formula & symmetry & system & theory & work function [eV] \\
\hline
AuO (gold oxide) & C2/c, No. 15 & (001) facet, d_slab = 7.7 Å & mBEEF & 6.05 \\
Sr-Ag-Al compound SrAg₂Al₂ & P4/nmm, No. 129 & (110) facet, d_slab = 8.8 Å & SG4 & 3.61 \\